First-principles data

compound  space group  system  theory  distance between the Ga-Sb neighbours that the load stretches most (at 26.5% tensile strain) [Å]  distance between the Ga-Sb neighbours that the load stretches most (at 27.5% tensile strain) [Å]  distance between the Ga-Sb neighbours that the load stretches most (at 28.7% tensile strain) [Å]  distance between the Ga-Sb neighbours that the load stretches most (at 30% tensile strain) [Å]
gallium antimonide GaSb  F-43m  pulled along [100] under a steady isostatic pressure of 4 GPa, otherwise free to deform, stress and strain zeroed after pressurization  DFT-r2SCAN  2.744  2.750  2.755  2.756